Compound, Space group, System, Functional, Remark, Result, experiment
NbSiAs, P4/nmm, "(100) surface, 13.9 Å film", PBE, doubtful: it includes the strain energy of another functional's geometry, surface energy 1.8 J/m2, -
Zr6CoAlSb, "P-62m, #189", -, PBEsol, -, density of states within about 0.4 eV of the Fermi level 0.923 states/eV per atom, -
Bi4Sb2Te9, -, "neutral Bi-on-Sb antisite in a sheet, 30-atom cell", r2SCAN, -, electron affinity 4.3 eV, -
Ga5P2As3, Imm2, "(100) surface, 3.9 Å film", WC, doubtful: it includes the strain energy of another functional's geometry, surface energy 0.6 J/m2, -
TaAsO5, "P4/nmm, #129", "neutral O vacancy (V_{O}) (next to 2 Ta), 28-atom simulation cell", PBEsol, -, net spin moment of the cell 1.998 μB; largest spin moment on one atom 0.612 μB, -
Fe2AlB2, "Cmmm, #65", "(100) surface plane, thickness t = 5.8 Å", PBEsol, -, mean distance to the nearest neighbour 1.968 Å; distance between the film's outermost nuclei 4.354 Å; shortest distance between two atoms 1.744 Å, -
In3Al4PAs6, "Cm, #8", -, MACE-MPA-0 (machine-learned potential), -, shear modulus (Hill average) 28.19 GPa; Young's modulus (Hill average) 74.38 GPa; highest zone-centre vibration of the computed cell 407.3 cm⁻¹, -
HfZrO4, P-4m2, "neutral Zr vacancy, 24-atom cell, from the pure elements", r2SCAN, -, formation energy 16.8 eV, -
CdAg, "P-6m2, #187", "(11-20) surface plane, thickness t = 7.5 Å", PBEsol, -, mean distance to the nearest neighbour 2.833 Å; distance between the film's outermost nuclei 6.099 Å; shortest distance between two atoms 2.807 Å, -
Ru2CoNiSi8, C2/m, -, MACE-MPA-0 (machine-learned potential), -, volume 14 Å³/atom, -
LaGaSb2, C2221, "(110) surface, 4.3 Å film", r2SCAN, doubtful: it includes the strain energy of another functional's geometry, surface energy 0.8 J/m2, -
InAl2As3, "C222, #21", "P dopant on an As site (P_{As}) (next to 3 Al and 1 In), 1 out of 12", WC, doubtful: it includes the strain energy of another functional's geometry, substitution energy -0.2 eV, -
Li3Ga2AlO6, C2/m, -, LDA, -, shear modulus (Hill average) 96.55 GPa; Young's modulus (Hill average) 238.4 GPa, -
Ga5AlSb3P3, "Cm, #8", -, PET-MAD-S 1.6 (machine-learned potential), -, shear modulus (Hill average) 38.36 GPa; Young's modulus (Hill average) 95.34 GPa; highest zone-centre vibration of the computed cell 403.8 cm⁻¹; energy of mixing from Ga5AlSb6 and Ga5AlP6 in the Cm structure 55.55 meV/atom, -
Sn2SiS4, P21/c, "Sb substituting for Sn (3-fold site), 1 in 8", rev-vdW-DF2, -, calculated widest gap near the Fermi level 1.085 eV; calculated gap between filled and empty levels 0.000 eV, "undoped Sn2SiS4 (monoclinic, P21/c): band gap = 2.0 eV"
SnGeSeTe, P21/m, "sheet, 4 layers", LDA, -, ionization potential 4.9 eV, -